First-principles data

Al3As2In2P3 in Cm, (010) surface plane, 4.0 Å thick film; HISS+SOC; electron affinity 3.40 eV
CoCu2Pt2 in R3m, (11-20) surface plane, 5.3 Å thick film; HSE06; calculated E_gap 0.00 eV
SrCaNI in P63mc, neutral N vacancy, 32-atom cell; r²SCAN; mean outward displacement of first-shell atoms from the defect site 0.180 Å; maximum change in position of a host atom 0.195 Å
O5SbV in C2/c; N12; calculated max. energy gap near EF 1.808 eV; calculated E_LUMO − E_HOMO 1.808 eV
Y3Pd2 in R-3, neutral H interstitial, 30-atom cell; r²SCAN; density of states within about 0.4 eV of the Fermi energy 0.898 states/eV per atom
BaO6Ta2 in P-31m; PBEsol; calculated direct band gap 4.409 eV [experiment: BaO6Ta2 (tetragonal, P4/mbm): band gap 3.8 eV]
Ca3Bi3As2PSe2S in P1; r²SCAN; formation energy from the elements -1.03 eV per atom
O11Zr6 in Pmm2, Nb on the Zr site (Nb_{Zr}) (site 3 of 6), 8.33% Nb substitution; HSE06; lattice parameter a 3.578 Å; b 3.584 Å; lattice constant c 15.48 Å; mean dopant–neighbour distance over the 4 closest atoms 1.984 Å; volumetric strain based on volume per atom -0.401 %